Calculations on the (010) surface of C1 F6 O2 Te1 in P-1 with r²SCAN+rVV10 yield a surface energy per unit area of 0.1 J m⁻².
Calculations on the (10-10) surface of Nb1 Tc1 Ti1 in P3m1 with DFT-r2SCAN yield a surface energy per unit area of 2.7 J m⁻².
With DFT-r2SCAN, we obtain for the (11-1) surface of LaZr3N5 in C2/m a surface energy per unit area of 1.6 J m⁻².
With DFT-r2SCAN, we obtain for the (001) surface of Hf5 N4 in I4/m a surface energy per unit area of 1.6 J m⁻².